Simulation summary

SrIrCoO6 (P312), (11-20) surface, 7.6 Å film
functional: DFT (PBEsol)
remark: doubtful
average nearest-neighbor distance: 1.865 Å
extent of the slab's atomic coordinates along the surface normal: 7.416 Å
smallest interatomic separation: 1.660 Å

(10-10)-oriented Al1 La2 Pd6 surface (P-3m1), thickness t = 5.0 Å
functional: DFT (r2SCAN)
average nearest-neighbor distance: 2.553 Å
extent of the slab's atomic coordinates along the surface normal: 2.742 Å
smallest interatomic separation: 2.415 Å

ordered Hf0.75Ti0.25Te2 (R-3m), freestanding sheet, 1-layer
functional: r2SCAN+D3(BJ)
average nearest-neighbor distance: 2.837 Å
thickness between the outermost atoms: 3.536 Å
a: 7.871 Å

(1 1 0)-oriented In2 Sb1 Te1 surface (P4/mmm), thickness t = 9.1 Å
functional: DFT (r2SCAN)
average nearest-neighbor distance: 3.001 Å
extent of the slab's atomic coordinates along the surface normal: 6.371 Å
smallest interatomic separation: 2.937 Å

(1 0 0)-oriented Ag1 Bi1 Sn1 surface (I4mm), thickness t = 8.4 Å
functional: DFT (PBEsol)
average nearest-neighbor distance: 2.899 Å
extent of the slab's atomic coordinates along the surface normal: 6.599 Å
smallest interatomic separation: 2.779 Å

(0 1 0)-oriented Pt1 Sb1 Se1 surface (Pmn21), thickness t = 5.2 Å
functional: DFT (r2SCAN)
average nearest-neighbor distance: 2.439 Å
extent of the slab's atomic coordinates along the surface normal: 4.447 Å
smallest interatomic separation: 2.377 Å

(1 1 0)-oriented Co1 Ni3 Sc4 surface (P4/mmm), thickness t = 6.6 Å
functional: DFT (PBEsol)
average nearest-neighbor distance: 2.598 Å
extent of the slab's atomic coordinates along the surface normal: 4.453 Å
smallest interatomic separation: 2.483 Å

RbC (Pnma), (010) surface, 7.0 Å film
functional: DFT (PBEsol)
average nearest-neighbor distance: 2.103 Å
extent of the slab's atomic coordinates along the surface normal: 5.764 Å
smallest interatomic separation: 1.265 Å

Mo2 S1 Se1 Te2 (Cm), freestanding sheet, 2-layer stack
functional: HSE06+D3
average nearest-neighbor distance: 2.507 Å
thickness between the outermost atoms: 10.70 Å
average layer-to-layer distance: 6.915 Å

(1 1 0)-oriented Fe5 Pd1 Pt4 surface (P4/mmm), thickness t = 5.7 Å
functional: DFT (PBEsol)
average nearest-neighbor distance: 2.611 Å
extent of the slab's atomic coordinates along the surface normal: 3.779 Å
smallest interatomic separation: 2.563 Å

(0 1 0)-oriented Hf1 K2 Li2 Se4 surface (C2/m), thickness t = 8.0 Å
functional: hybrid DFT (HSE06)
average nearest-neighbor distance: 2.649 Å
extent of the slab's atomic coordinates along the surface normal: 6.851 Å
smallest interatomic separation: 2.413 Å

RuPtP, (110) film, about 8 Å thick, with Ni for the outermost Pt
functional: DFT (PBEsol)
average nearest-neighbor distance: 2.298 Å
thickness between the outermost atoms: 5.715 Å
minimum distance d_min from a substitution site to any atom in the rest of the slab: 2.229 Å

(1 0 0)-oriented In1 N1 Ti3 surface (C2/m), thickness t = 8.9 Å
functional: DFT (r2SCAN)
average nearest-neighbor distance: 2.206 Å
extent of the slab's atomic coordinates along the surface normal: 6.935 Å
smallest interatomic separation: 1.987 Å

(11-20)-oriented Au1 Hf4 N2 Zn1 surface (P-6m2), thickness t = 8.0 Å
functional: DFT (r2SCAN)
average nearest-neighbor distance: 2.280 Å
extent of the slab's atomic coordinates along the surface normal: 6.859 Å
smallest interatomic separation: 2.083 Å

YScPd2 (Fm-3m), (110) surface, 4.8 Å film
functional: DFT (r2SCAN)
average nearest-neighbor distance: 2.697 Å
extent of the slab's atomic coordinates along the surface normal: 2.845 Å
smallest interatomic separation: 2.663 Å

(1 1 0)-oriented Fe5 Ni1 Pd1 Pt3 surface (P4mm), thickness t = 7.5 Å
functional: DFT (PBEsol)
average nearest-neighbor distance: 2.530 Å
extent of the slab's atomic coordinates along the surface normal: 5.765 Å
smallest interatomic separation: 2.353 Å

Ag2CdI4 (silver cadmium iodide) (I-42m), (1 0 1)-oriented surface, thickness t = 11.3 Å
functional: hybrid DFT (HSE06)
average nearest-neighbor distance: 2.785 Å
extent of the slab's atomic coordinates along the surface normal: 10.43 Å
smallest interatomic separation: 2.745 Å

(1 0 0)-oriented Cr2 O8 Sc1 Y1 surface (I-4m2), thickness t = 3.5 Å
functional: DFT (r2SCAN)
average nearest-neighbor distance: 1.769 Å
extent of the slab's atomic coordinates along the surface normal: 2.563 Å
smallest interatomic separation: 1.647 Å

Ag8 Ga1 Zn2, (001)-oriented film, approximately 12 Å thick, indexed in the ordered unit cell, with Mg on the outermost Ag sites
functional: DFT (PBEsol)
average nearest-neighbor distance: 2.690 Å
thickness between the outermost atoms: 11.51 Å
minimum distance d_min from a substitution site to any atom in the rest of the slab: 2.738 Å

(0 1 0)-oriented Mo2 Ta1 W1 surface (Immm), thickness t = 11.2 Å
functional: DFT (r2SCAN)
average nearest-neighbor distance: 2.710 Å
extent of the slab's atomic coordinates along the surface normal: 9.070 Å
smallest interatomic separation: 2.669 Å

(1 1 0)-oriented Hf1 Ir2 Zn1 surface (Fm-3m), thickness t = 11.0 Å
functional: DFT (r2SCAN)
average nearest-neighbor distance: 2.657 Å
extent of the slab's atomic coordinates along the surface normal: 9.450 Å
smallest interatomic separation: 2.586 Å

Ca3Mg4Y2 (P-3m1), (10-11) surface, 12.9 Å film
functional: DFT (r2SCAN)
average nearest-neighbor distance: 3.281 Å
extent of the slab's atomic coordinates along the surface normal: 12.37 Å
smallest interatomic separation: 3.088 Å

(1 1 0)-oriented Ag3 Cu2 surface (P4/mmm), thickness t = 8.0 Å
functional: DFT (r2SCAN)
average nearest-neighbor distance: 2.607 Å
extent of the slab's atomic coordinates along the surface normal: 6.226 Å
smallest interatomic separation: 2.402 Å

(11-20)-oriented Ba1 Ir1 O6 Sb1 surface (P312), thickness t = 5.3 Å
functional: DFT (r2SCAN)
average nearest-neighbor distance: 1.943 Å
extent of the slab's atomic coordinates along the surface normal: 5.088 Å
smallest interatomic separation: 1.785 Å

(1 0 1)-oriented Fe1 Ga1 Hf4 surface (P4/mcc), thickness t = 8.3 Å
functional: DFT (r2SCAN)
average nearest-neighbor distance: 2.571 Å
extent of the slab's atomic coordinates along the surface normal: 6.817 Å
smallest interatomic separation: 2.425 Å

TiVC2 (P63/mmc), (11-20) surface, 4.5 Å film
functional: DFT (r2SCAN)
average nearest-neighbor distance: 1.858 Å
extent of the slab's atomic coordinates along the surface normal: 3.292 Å
smallest interatomic separation: 1.563 Å

Mo1 Ni1 Ru2, (100)-oriented film, ~8 Å thick ({11-20} of the parent hexagonal lattice), outermost Ni replaced by Pt
functional: DFT (PBEsol)
average nearest-neighbor distance: 2.551 Å
thickness between the outermost atoms: 6.917 Å
minimum distance d_min from a substitution site to any atom in the rest of the slab: 2.580 Å

PdSe (palladium(II) selenide) (R3m), (11-20)-oriented surface, thickness t = 5.3 Å
functional: DFT (r2SCAN)
average nearest-neighbor distance: 2.515 Å
extent of the slab's atomic coordinates along the surface normal: 3.745 Å
smallest interatomic separation: 2.503 Å

(1 1 0)-oriented Co2 Fe1 Ni2 Pt3 surface (P4mm), thickness t = 7.6 Å
functional: DFT (r2SCAN)
average nearest-neighbor distance: 2.491 Å
extent of the slab's atomic coordinates along the surface normal: 6.094 Å
smallest interatomic separation: 2.333 Å

(0 0 1)-oriented Ga2 Ru1 surface (Fddd), thickness t = 6.5 Å
functional: DFT (r2SCAN)
average nearest-neighbor distance: 2.568 Å
extent of the slab's atomic coordinates along the surface normal: 4.499 Å
smallest interatomic separation: 2.501 Å

(0 0 1)-oriented Au3 Sb1 Sn2 surface (C2/c), thickness t = 9.5 Å
functional: DFT (r2SCAN)
average nearest-neighbor distance: 2.717 Å
extent of the slab's atomic coordinates along the surface normal: 8.315 Å
smallest interatomic separation: 2.621 Å

Cu3 Mg1 Zn2, (10-10)-oriented film, ~11 Å thick, outermost Cu replaced by Ag
functional: DFT (PBEsol)
average nearest-neighbor distance: 2.511 Å
thickness between the outermost atoms: 9.922 Å
minimum distance d_min from a substitution site to any atom in the rest of the slab: 2.565 Å